First-principles data

Cu4 In2 Mg1 Ti1 in P4/mmm, tetragonal, substitutional Pt impurity at the Cu site (Pt_{Cu}), 1 out of 16 by HISS => D(E) averaged from about 0.4 eV below to about 0.4 eV above EF 0.265 states/eV per atom
Pd2 Zn2 Zr1 in P4/mbm, tetragonal, (101)-oriented surface, 10.6-Å-thick slab by rev-vdW-DF2 => electron work function 4.21 eV
C6 Nb3 Si2 W1 in P3m1, trigonal, neutral C vacancy (V_{C}) (site 5 of 6), supercell size: 36 atoms, reference: pure elements by HSE06 (remark: doubtful: it includes the strain energy of another functional's geometry) => defect formation energy 1.45 eV
Ba1 O4 Y2 in Fd-3m, cubic, neutral Y self-interstitial (Yᵢ), 28-atom supercell by WC (remark: doubtful) => net spin magnetic moment per cell 0.000 Bohr magnetons, maximum site-projected spin moment 0.000 Bohr magnetons
Mg3 S4 Se2 Zn3 in P3m1, trigonal by HSE06 => calculated maximum gap around the Fermi energy 3.111 eV, calculated highest occupied to lowest unoccupied eigenvalue gap 3.111 eV
Ti3Nb2Ru5 in P-1, Hf substituting for Nb, 1 in 6 by PET-OMAD-S (machine-learned potential) => ΔE_sub -1.09 eV
Al4 Cu2 Ni1 Ru1 in Amm2, orthorhombic, neutral antisite Ni on the Ru sublattice (Ni_{Ru}), 32-atom supercell by AM05 => D(E) averaged from about 0.4 eV below to about 0.4 eV above EF 0.332 states/eV per atom
C8 Cr1 Mo11 N12 Ta8 in P3m1, trigonal by HSE06 => D(E) averaged from about 0.4 eV below to about 0.4 eV above EF 0.176 states/eV per atom